Computed values

Tl2CdBr2Cl2 in Ama2
functional: hybrid DFT (HSE06)
computed energy band gap: 3.8 eV

KTlAgF6 in C2
functional: DFT (r2SCAN)
formation energy per atom: -2.0 eV atom⁻¹

CsGdCu2P2 in P-3m1
functional: DFT (r2SCAN)
net spin moment: 1.2 μB per atom

Sr2CaZnN in P4/mmm
functional: r2SCAN+rVV10
imaginary dielectric function ε_2 (interband only) at 3 eV: 7.6
imaginary dielectric function ε_2 (interband only) at 5 eV: 3.2

TmH2Cl in R-3m
functional: r2SCAN+rVV10
average QTAIM atomic volume of Tm: 13.1 Å³
average QTAIM atomic volume of H: 7.0 Å³
average QTAIM atomic volume of Cl: 27.2 Å³

La2EuGe2S8 in Cc
functional: r2SCAN+rVV10
cell volume per atom: 25 Å³ per atom

CdIn2Se3S in P1
functional: r2SCAN+rVV10
computed smallest direct gap: 1.51 eV

B17H17S2 in P-1
functional: hybrid DFT (HSE06)
computed energy band gap: 3.9 eV

YPt2Ag in P4/mmm
functional: DFT (r2SCAN)
distance between the nearest platinum and silver atoms: 2.91 Å
distance between the nearest yttrium and platinum atoms: 2.91 Å

Rb4Ca3H10 in I4/mmm
functional: r2SCAN shifted to the HSE06 gap
direct absorption onset at α = 1 μm⁻¹: 4.31 eV
computed energy difference ΔE (absorption onset minus band gap): 0.01 eV
direct absorption onset at α = 10 μm⁻¹: 4.70 eV
absorption coefficient at 589 nm from direct transitions: 0.00 per μm
ideal solar conversion efficiency of a 0.5 micron thick PV cell without phonon-assisted absorption: 0.0 %

Zn3Fe4Mo6O24 in P-1
functional: r2SCAN+U
C24: 8.5 GPa
C25: -2.9 GPa
C26: 4.3 GPa
C34: 6.3 GPa
C35: -0.8 GPa
C36: 5.4 GPa

Y3Pd2Au in Cmmm
functional: DFT (r2SCAN)
Y 4d partial density of states at the Fermi level per eV per Y atom: 0.73
Pd 4d partial density of states at the Fermi level per eV per Pd atom: 0.20
Au 5d partial density of states at the Fermi level per eV per Au atom: 0.097